Simulation summary

With DFT (r2SCAN), we obtain for Ca on Al's site next to F on O's site in alpha-Al2O3 (space group R-3c) (charge -2, atom: Ca with 5 O at 2.11 to 2.42 Å and 1 F at 2.18 Å, part of the defect) a Ca Bader charge q (ground state) of 1.44 e. With DFT (r2SCAN), we obtain for Ca on Si's site in TiSi2 (space group Fddd) a Bader charge on Ca of 1.06 e, a magnetic moment on the Ca atom of 0 μB, a defect relaxation volume of 15.7 Å^3, a shortest calcium-titanium distance of 2.71 Å and a shortest calcium-silicon distance of 2.75 Å. Calculations on vacancy-mediated Ca diffusion in NbB2 (space group P6/mmm) (on the Nb sublattice, in a pair with one Nb vacancy) with DFT (r2SCAN) yield a net Bader charge of the Ca atom in the transition state of 1.18 e, a μ(Ca) at the transition state of 0 μB, a relaxation volume ΔV_rel at the transition state of 7.5 Å^3, a minimum Ca-B distance at the transition state of 2.46 Å and a minimum Ca-Nb distance at the transition state of 3.08 Å. Calculations on Ca on Si's site in IrSi (space group Pnma) with DFT (r2SCAN) yield a Bader charge on Ca of 1.26 e, a magnetic moment on the Ca atom of 0 μB, a defect relaxation volume of 11.8 Å^3, a shortest calcium-iridium distance of 2.67 Å and a shortest calcium-silicon distance of 2.88 Å. With DFT (r2SCAN), we obtain for Ca on Ta's site in Ta (space group Im-3m) a Bader charge on Ca of 1.11 e, a magnetic moment on the Ca atom of 0 μB, a defect relaxation volume of 8.9 Å^3 and a shortest calcium-tantalum distance of 2.99 Å.